Computed values

formula, symmetry, system, method, result
Al2MnTa, #123, at the lattice parameters of VMnAl2, LDA, "near-Fermi-level density of states (DOS, window half-width ≈ 0.2 eV) 0.520 states/eV per atom; DOS spin polarization near EF -42.46 %; largest local magnetic moment (spin contribution) 1.730 μ_B"
MoW2, #63, (001) plane strained biaxially by +2.4%, HSE06, "near-Fermi-level density of states (DOS, window half-width ≈ 0.2 eV) 0.355 states/eV per atom"
GaPt2Pd4La2, #12, -, PBEsol, "near-Fermi-level density of states (DOS, window half-width ≈ 0.2 eV) 0.379 states/eV per atom"
NiMnGe, #194, -, PBEsol+SOC, "near-Fermi-level density of states (DOS, window half-width ≈ 0.2 eV) 0.666 states/eV per atom; largest local magnetic moment (spin contribution) 2.585 μ_B; largest single-atom μ_orb (magnitude) 0.012 μ_B"